DFT results

At the DFT (r2SCAN) level, the YB₄ (1 0 0) surface in P4/mbm (YB termination above B) shows a directionally averaged tensile surface stress of 1.1 N/m.